Computed values

DD-PBE0 on HSE06 geometries predicts that Ru_Zn in zinc oxide (charge +1, spin 5/2, about C3v symmetry, nucleus: Zn with 4 O at 1.95 to 2.01 Å, 3.3 Å from the atom with the most spin, mean of 6 alike) has a quadrupole coupling eQVzz/h of ⁶⁷Zn of 10.5 MHz and a net spin on the atom (in its Voronoi cell) of 0.009 electrons.